{"compound": "OH-covered SiO₂ (101) surface (α-cristobalite model) with 4.9 (Si-O)3Si-OH groups per nm²", "system": "etch step (*NH)(*O)2SiF + CH3F(g) → (*O)2SiF2···*NH(CH3) (CH3F adding across the Si-N back bond; NH in place of one of the site's O neighbours), 1.63 nm² slab cell", "method": "ωB97M-V//r2SCAN+rVV10", "remark": "r2SCAN+rVV10 missed its lab check on barriers", "activation barrier relative to the adsorbed state [eV]": 2.73, "E_TS − E_separated reactants [eV]": 2.40, "transition-state energy relative to the final state, E_TS − E_FS [eV]": 2.92}
{"compound": "otherwise clean Si(001)-2×1", "system": "reaction CH3* + H* → CH4(g) (recombinative desorption) at facing atoms of two dimer rows (Si-CH3 and Si-H), 2.36 nm² cell", "method": "r2SCAN+rVV10", "remark": "this method missed its lab check on barriers; a bare dimer is flat rather than buckled in some state; a state with two lone dangling bonds may have a lower, spin-polarized form", "E_act [eV]": 2.85, "E_a,rev (from adsorbed products) [eV]": 1.19}